DFT results

| compound | space group | method | remark | energy of mixing from ScSeO and LaSeO in the Cmce structure [meV/atom] |
|---|---|---|---|---|
| orthorhombic LaScSe2O2 | Aea2 | DFT-PBEsol | doubtful: the cell and its end members may not have kept one structure | 55.95 |